[anisotropic Eliashberg theory in PBEsol] Nb4C3N (R-3m, No. 166): critical temperature within the anisotropic Migdal–Eliashberg formalism = 16.4 K